Simulation summary

NY₅ (#166), -2.25% uniaxial strain along [1-100], other dimensions held / PET-OMAD-S (machine-learned potential) / strain-induced change in total energy 4.407 meV/atom / tension-positive uniaxial stress -2.495 GPa